[r2SCAN+U] InTiIrO5 (Pnma): mass density = 8.05 g cm⁻³, energy relative to competing phases = 81 meV/atom
[r2SCAN+U+rVV10] FeNb2O7 (P2/c): mass density = 5.23 g cm⁻³, energy relative to competing phases = 130 meV/atom
[r2SCAN+rVV10] molybdenum diphosphide (Pnnm): mass density = 5.24 g cm⁻³, cohesive energy of the solid = 4.61 eV/atom
[r²SCAN] vanadyl phosphate (P-1): mass density = 3.05 g cm⁻³, energy relative to competing phases = 182 meV/atom, cohesive energy of the solid = 5.43 eV/atom
[r²SCAN] SrCu3SbO5 (P-1): mass density = 5.58 g cm⁻³, energy relative to competing phases = 94 meV/atom, cohesive energy of the solid = 4.44 eV/atom
[r²SCAN] V3Mn5NiGa3 (I-4m2): mass density = 7.15 g cm⁻³, energy relative to competing phases = 41 meV/atom, cohesive energy of the solid = 3.89 eV/atom, N(EF) = 0.57 per eV per atom
[r2SCAN+rVV10] Sc3Si4Bi3 (Pmm2): mass density = 6.58 g cm⁻³, energy relative to competing phases = 81 meV/atom, cohesive energy of the solid = 4.41 eV/atom, N(EF) = 0.49 per eV per atom
[r2SCAN+rVV10] B2SeS2 (P-4m2): mass density = 3.15 g cm⁻³, energy relative to competing phases = 229 meV/atom, cohesive energy of the solid = 4.45 eV/atom
[r2SCAN+rVV10] Bi2Mg8Te5 (P3m1): mass density = 4.35 g cm⁻³, energy relative to competing phases = 34 meV/atom, cohesive energy of the solid = 2.90 eV/atom
[r²SCAN] MnCo2Ir (Pmmm): mass density = 12.32 g cm⁻³, energy relative to competing phases = 27 meV/atom, cohesive energy of the solid = 5.16 eV/atom, N(EF) = 0.79 per eV per atom
[r²SCAN] ZnO (Cmcm): mass density = 6.49 g cm⁻³, energy relative to competing phases = 122 meV/atom, cohesive energy of the solid = 3.67 eV/atom; vs experiment: ZnO (P63mc): cohesive energy 174 kcal/mol; ZnO (wurtzite, P63mc): density 5.7 g/cm³ (300 K)
[r2SCAN+rVV10] SnWO5 (P21): mass density = 7.62 g cm⁻³, energy relative to competing phases = 34 meV/atom, cohesive energy of the solid = 5.87 eV/atom
[r²SCAN] CaMgRh2O5 (Pnnm): mass density = 6.05 g cm⁻³, energy relative to competing phases = 31 meV/atom, cohesive energy of the solid = 5.13 eV/atom
[r²SCAN] Ti4Mo2Fe7 (R-3m): mass density = 7.29 g cm⁻³, energy relative to competing phases = 67 meV/atom, cohesive energy of the solid = 4.95 eV/atom, N(EF) = 0.64 per eV per atom
[r²SCAN] LaYMo2N6 (P1): mass density = 4.99 g cm⁻³, energy relative to competing phases = 52 meV/atom, cohesive energy of the solid = 5.86 eV/atom
[r²SCAN] Ti3N (Cmmm): mass density = 4.78 g cm⁻³, energy relative to competing phases = 19 meV/atom, cohesive energy of the solid = 5.78 eV/atom, N(EF) = 0.53 per eV per atom
[r²SCAN] corundum-type rhodium(III) oxide, without spin polarization: mass density = 7.97 g cm⁻³, cohesive energy of the solid = 4.77 eV/atom; vs experiment: Rh2O3 (rhombohedral, R-3c): density 8.2 g/cm³
[r²SCAN] Ba2RuO6 (P-3m1): mass density = 6.19 g cm⁻³, energy relative to competing phases = 81 meV/atom, cohesive energy of the solid = 4.90 eV/atom
[r²SCAN] SrAu5Al2As (I4mm): mass density = 11.34 g cm⁻³, energy relative to competing phases = 101 meV/atom, cohesive energy of the solid = 3.69 eV/atom, N(EF) = 0.25 per eV per atom
[r2SCAN+rVV10] Mg2O(CN2) (C2/m): mass density = 2.86 g cm⁻³, energy relative to competing phases = 30 meV/atom, cohesive energy of the solid = 5.47 eV/atom
[r²SCAN] InWN3 (I212121): mass density = 8.67 g cm⁻³, energy relative to competing phases = 175 meV/atom, cohesive energy of the solid = 5.09 eV/atom
[r2SCAN+rVV10] ZrWMoO7 (P-1): mass density = 6.81 g cm⁻³, energy relative to competing phases = 31 meV/atom, cohesive energy of the solid = 6.72 eV/atom, N(EF) = 0.06 per eV per atom
[r²SCAN] Sr2Sc2O5 (Pbam): mass density = 4.44 g cm⁻³, energy relative to competing phases = 50 meV/atom, cohesive energy of the solid = 6.32 eV/atom
[r²SCAN] MgPdCu (P3): mass density = 7.50 g cm⁻³, energy relative to competing phases = 24 meV/atom, cohesive energy of the solid = 3.69 eV/atom, N(EF) = 0.34 per eV per atom
[r²SCAN] Ti4RuGe (P3m1): mass density = 6.55 g cm⁻³, energy relative to competing phases = 51 meV/atom, cohesive energy of the solid = 5.39 eV/atom, N(EF) = 0.37 per eV per atom
[r²SCAN] Mg3MoN4 (C2/m): mass density = 4.67 g cm⁻³, energy relative to competing phases = 162 meV/atom, cohesive energy of the solid = 4.58 eV/atom, N(EF) = 0.04 per eV per atom
[r²SCAN] CuRuO3 (Cmmm): mass density = 6.49 g cm⁻³, energy relative to competing phases = 99 meV/atom, cohesive energy of the solid = 4.67 eV/atom, N(EF) = 0.26 per eV per atom
[r²SCAN] Nb4Mn6NiBe (P-3m1): mass density = 7.58 g cm⁻³, cohesive energy of the solid = 4.54 eV/atom, N(EF) = 0.704 per eV per atom
[r2SCAN+U] V2MoO6 (P21/c): mass density = 5.20 g cm⁻³, energy relative to competing phases = 6 meV/atom
[r²SCAN] Sr3Mo2Al3 (Cmcm): mass density = 3.71 g cm⁻³, energy relative to competing phases = 68 meV/atom, cohesive energy of the solid = 3.60 eV/atom, N(EF) = 0.56 per eV per atom
[r²SCAN] Mg3MnScN4 (P2/m): mass density = 3.53 g cm⁻³, energy relative to competing phases = 93 meV/atom, cohesive energy of the solid = 4.57 eV/atom, N(EF) = 0.08 per eV per atom
[r²SCAN] Li2FeTe2 (C2/m): mass density = 4.77 g cm⁻³, cohesive energy of the solid = 3.05 eV/atom